| Formula | Space group | Theory | Mean I-site bond distance (CN = 6) [Å] |
|---|---|---|---|
| RbK5I6 | C2/m | DFT-PBEsol | 3.523 |